Simulation summary

| Formula | Symmetry | System | Functional | Average displacement of first-nearest-neighbor atoms away from the defect site [Å] | Largest displacement of a host atom [Å] |
|---|---|---|---|---|---|
| Cs$_{2}$F$_{5}$Hg | P4/mmm | neutral point defect $\mathrm{V_{F}}$ (5-fold site), supercell size: 32 atoms | r2SCAN meta-GGA | 0.016 | 0.202 |
| PbTe$_{2}$ | Pa-3 | neutral point defect $\mathrm{V_{Pb}}$, supercell size: 24 atoms | r2SCAN meta-GGA | -0.043 | 0.048 |
| LaOs2B2 | Fddd | neutral La-on-Os antisite, 30-atom cell | r2SCAN meta-GGA | 0.346 | 0.781 |
| C$_{3}$NbSiW | P3m1 | neutral point defect $\mathrm{V_{W}}$, supercell size: 24 atoms | r2SCAN meta-GGA | 0.026 | 0.175 |